{"formula": "ZnSeO4", "sg": "#82", "case": "(301) surface plane", "xc": "r2SCAN", "remark": "may be polar", "surface energy σ [J m⁻²]": 0.5}
{"formula": "Be2InTaN4", "sg": "I-42m", "xc": "r2SCAN+rVV10", "formation energy [eV per atom]": -0.9}
{"formula": "AgRh2O4", "sg": "R-3m", "xc": "r2SCAN+rVV10", "remark": "the magnetic order is undecided", "magnetic moment [Bohr magnetons per atom]": 0.0}
{"formula": "NbCo4In", "sg": "#216", "xc": "r2SCAN", "ferromagnetic stabilization energy relative to the lowest competing magnetic order [meV per magnetic atom]": 15}
{"formula": "Sm2Pt2O7 pyrochlore", "case": "point defect Ca_Sm", "xc": "the study of a defect (r2SCAN, against HSE06's band edges, with one trapped carrier's self-interaction removed)", "ΔEf of the defect at midgap under optimal growth conditions for its formation [eV]": -0.12}
{"formula": "ZrCoSi", "sg": "#189", "case": "(10-10) surface plane, no spin", "xc": "PBEsol", "surface energy σ [J m⁻²]": 2.5}
{"formula": "Ta3MoNi2", "sg": "#42", "case": "(113) surface plane, no spin", "xc": "r2SCAN", "surface energy σ [J m⁻²]": 2.8}
{"formula": "TiV2Tc2Co", "sg": "#131", "xc": "r2SCAN", "compression modulus [GPa]": 224}